GaK(010) surface (Pnma), 8.9-Å-thick slab by HSE06 (remark: doubtful: the gap is so narrow that the bands may be crossed or inverted) → computed direct band gap 0.115 eV
dimagnesium carbide (Mg2C) (Fm-3m), (111) facet, 12.5-Å-thick slab by HSE12s → computed E_gap 1.31 eV
GaNiV(11-20) surface (P-6m2), 4.1-Å-thick slab by HSE06 → electronic DOS in a window of about ±0.2 eV centered on the Fermi energy 0.890 states/eV per atom
Al5Cu7Zr (C2) by r²SCAN → a-axis length 9.770 Å, b-axis lattice constant 8.525 Å, unit-cell edge length c 4.879 Å
BiMnCuSe3(010) surface (P2_1/m), 3.9-Å-thick slab by PBEsol+DMFT (remark: not the ground state) → max. long-lived d moment (PM state) 4.775 μB, largest instantaneous d-shell magnetic moment 4.799 μB
Hg2Zn3Se4Te (Imm2), (010) surface, 4.2 Å film by r²SCAN → E_surf 0.23 J/m2
Ga2In4Te3Se3 (P3m1), neutral V_{Se} center (site 3 of 3), supercell size: 36 atoms by RS-DDH → computed widest band gap in the vicinity of the Fermi level 0.725 eV, computed E_LUMO − E_HOMO 0.725 eV
V5S4 (I4/m), Ag_{V} center (12-fold site), sublattice concentration 1/15 by r²SCAN → a-axis length 9.028 Å, unit-cell edge length c 3.147 Å, average distance from the impurity site to the 12 nearest atoms 2.663 Å, change in average atomic volume 1.577 %
TaSe2 (P-6m2), sheet, 1 layer by rVV10 → heat of formation -0.63 eV/atom
Al3InN4 (Amm2), neutral V_{N} center (next to 3 Al and 1 In), 32-atom cell, μ_i = μ_i(pure element) by TM (remark: doubtful: it includes the strain energy of another functional's geometry) → E_f 3.93 eV
magnesium metagermanate (MgGeO3), (110)-cut slab, around 8 angstroms thick, outermost oxygen swapped out for sulfur by PBEsol → mean nearest-neighbour (NN) spacing 1.940 Å, vertical distance between the top and bottom atoms 8.615 Å, nearest-neighbour separation between a substitutional atom and the host film 2.185 Å
In6Mg5Sr(010) surface (Cmmm), 21.2-Å-thick slab by LDA (remark: doubtful) → electronic DOS in a window of about ±0.2 eV centered on the Fermi energy 0.504 states/eV per atom
Ga4PAs3 (Pm), Ge_{As} center (site 5 of 6), sublattice concentration 1/12 by MACE-MPA-0 (machine-learned potential) → substitution energy 0.90 eV
Mn3Cr3O8 (C2/m), W_{Cr} center (site 1 of 2), sublattice concentration 1/6 by PBEsol+U (remark: not the ground state) → M_tot per cell 42.03 μB, largest local magnetic moment (spin contribution) 4.611 μB
Ca2MgO3 (Immm), (001) surface, 19.5 Å film by PBEsol → VBM depth below vacuum 3.42 eV
Sc8C5 (C2/m), neutral V_{Sc} center (site 3 of 3), 26-atom host supercell, Sc-rich regime by LDA (remark: doubtful: it includes the strain energy of another functional's geometry) → E_f 4.51 eV
ilmenite nickel(II) titanate (R-3), Pb_{Ti} center, sublattice concentration 1/8 by LDA (remark: not the ground state) → M_tot per cell 16 μB, largest local magnetic moment (spin contribution) 1.500 μB
AlGa4P3Sb2 (Cm), neutral Ga_{i} center, 30-atom cell, μ_i = μ_i(pure element) by HSE06 (remark: doubtful: it includes the strain energy of another functional's geometry) → E_f 3.05 eV
ZrHfCSb(11-20) surface (P-3m1), 8.5-Å-thick slab by HSE12s → computed E_gap 0.00 eV
Ni2ScSb (P6_3/mmc) by PET-OMat-S (machine-learned potential) → softest optical mode frequency at q = 0 (negative if unstable) 81.61 1/cm
Al4ScN5 (Cm), O_{N} center (site 4 of 5), sublattice concentration 1/15 by DD-r2SCANH (remark: doubtful) → M_tot per cell 0.250 μB, largest local magnetic moment (spin contribution) 0.043 μB
Na3BrI2(010) surface (Immm), 9.4-Å-thick slab by PBEsol → E_surf 0.12 J/m2
GaAlLi2Te4 (Pc) by HSE06 → computed E_gap 2.59 eV
CeOBiS2 (P4/nmm) by vdW-DF2 (remark: doubtful: it includes the strain energy of another functional's geometry) → heat of formation -1.88 eV/atom